Simulation summary

SrRhZn (space group Pnma), (110) surface, 7.7 Å film
functional: PET-OMat-S (machine-learned potential)
surface formation energy: 0.83 J m-2

RbHS (space group Cmcm, #63), neutral V_{Rb} defect, 24-atom cell, chemical potentials of the pure elements
functional: DFT (r2SCAN)
formation enthalpy: 4.08 eV